First-principles data

Within r2SCAN+rVV10, Nb6EuCs2Br18 (R-3) is found to have a saturation magnetic polarisation Js of 0.10 T.

AuGeTeO6 (C2/c) was studied in r2SCAN meta-GGA, where its electron DOS effective mass equals 3.7 m_0, its 300 K effective density of conduction-band states NC equals 1.8e+20 cm⁻³, its gap to the next-higher conduction band in the same spin channel equals 0.00 eV, its valence-band hole effective mass equals 1.9 m_0, its valence-band density-of-states effective mass equals 2.8 m_0 and its effective density of states in the valence band at room temperature equals 1.2e+20 cm⁻³.

Within r2SCAN meta-GGA, AuSc4SiC2 (P-6m2) is found to have a N(EF) with SOC of 0.49 per eV per atom.

CaC2 (I4/mmm) was studied in r2SCAN meta-GGA, where its formation energy relative to the convex hull equals 94 meV/atom, its crystal binding energy relative to isolated atoms equals 5.91 eV/atom and its mass density equals 2.23 g/cm3. Experiment gives CaC2 (I4/mmm) a density of 2.222 g/cm³ (given as relative density).

Within r2SCAN meta-GGA, La3Au8Sn3 (C2/m) is found to have a nearest-neighbour Au–Sn distance of 2.66 angstrom, an Au–Au nearest-neighbor distance of 2.77 angstrom and a nearest-neighbour La–Au distance of 3.18 angstrom.

ScBr2Cl (C2/m) was studied in r2SCAN+rVV10, where its formation energy relative to the convex hull equals 6 meV/atom, its crystal binding energy relative to isolated atoms equals 4.26 eV/atom and its mass density equals 3.43 g/cm3.

Within r2SCAN + spin-orbit coupling, MnF2 (P42/nmc) is found to have a MCA constant of 0.18 MJ/m³ and a magnetic anisotropy energy (MAE) of 0.040 meV per magnetic atom.

Y4TiO4Se4 (C2/m) was studied in r2SCAN meta-GGA, where its elastic stiffness C46 equals 0.2 GPa.

Within r2SCAN meta-GGA, CsHIF7 (P-1) is found to have an electron DOS effective mass of 7.2 m_0, a 300 K effective density of conduction-band states NC of 4.8e+20 cm⁻³, an energy of the next conduction band above the lowest one of 0.00 eV, a valence-band hole effective mass of 40 m_0, a valence-band density-of-states effective mass of 22 m_0 and an effective density of states in the valence band at room temperature of 2.6e+21 cm⁻³.

W2CaB6 (Immm) was studied in r2SCAN meta-GGA, where its B–B nearest-neighbor distance equals 1.72 angstrom, its nearest-neighbour W–B distance equals 2.26 angstrom and its nearest-neighbour Ca–B distance equals 2.79 angstrom.

Within r2SCAN+U shifted to the HSE06 gap, Mn3CoMgO8 (C2/m) is found to have a static index of refraction (electronic only) of 2.12, an ε∞ of 4.49, a n(589 nm) of 2.18, a static electronic birefringence of 0.182, a 589 nm birefringence of 0.216 and a Vd of 24.

Within r2SCAN meta-GGA, Ni2CaSrP2 (P-3m1) is found to have a CIELAB lightness L* of 75, an a* of -5, a CIELAB yellow-blue coordinate b* of 6 and a CIELAB chroma C* of 8.

Within r2SCAN+rVV10, C12H22Br2MgN10O6 (P-1) is found to have an energy offset between the first and second valence bands of 0.00 eV.

Within r2SCAN + spin-orbit coupling, ZnCu2SiSe2S2 (Fmm2) is found to have a r2SCAN-calculated gap including spin-orbit effects of 1.20 eV.

Within r2SCAN meta-GGA, infinite-layer SrCuO2 (P4/mmm) is found to have an elastic stiffness C11 of 271 GPa, an elastic stiffness C12 of 130 GPa, an elastic stiffness C13 of 48.3 GPa, an elastic stiffness C33 of 181 GPa, an elastic stiffness C44 of 55.2 GPa and an elastic stiffness C66 of 114 GPa.

LiVOsSi (F-43m) was studied in r2SCAN meta-GGA, where its calculated SOC-corrected minimum direct gap equals 1.01 eV.

Within r2SCAN meta-GGA, Sr2IrPtSn4 (Amm2) is found to have a real part of the relative permittivity at 633 nm of 2.8 and an Im(ε) at 633 nm of 13.

Within r2SCAN+rVV10, YLaRb2S4 (P2/m) is found to have an electron effective mass m* of 0.65 m_0.

TlLiFr2Cl6 (Fm-3m) was studied in r2SCAN+rVV10 shifted to the HSE06 gap, where its photon energy at which the direct absorption coefficient reaches 10 μm⁻¹ equals 3.77 eV, its α_dir(589 nm) equals 0.00 per μm and its theoretical maximum power conversion efficiency of a 0.5 μm thick solar cell from direct absorption equals 3.8 %.

Within r2SCAN+U, AgV2P4O14 (P-1) is found to have an elastic stiffness C11 of 162 GPa, an elastic stiffness C12 of 54.6 GPa, an elastic stiffness C13 of 48.9 GPa, an elastic stiffness C22 of 167 GPa, an elastic stiffness C23 of 78.9 GPa and an elastic stiffness C33 of 110 GPa.

Within r2SCAN meta-GGA, ScCuSrTe2S (Cmcm) is found to have a V/N of 25 Å3/atom.

Al4Si (I4/m) was studied in r2SCAN meta-GGA, where its bulk modulus equals 91 GPa.

Within r2SCAN meta-GGA, TlBa2LaCu2O7 (Pmm2) is found to have a formation energy relative to the convex hull of 0.0 meV/atom, a crystal binding energy relative to isolated atoms of 4.95 eV/atom, a mass density of 7.32 g/cm3 and a formation energy with SOC of -2.041 eV/atom.

Within r2SCAN meta-GGA, InBeF5 (C2/c) is found to have a m* of holes at 12° from the a-axis of 3.0 m_0, a valence-band hole effective mass at an angle of 12° to the reciprocal axis c* of 5.8 m_0 and an effective mass of holes in the b direction of 7.2 m_0.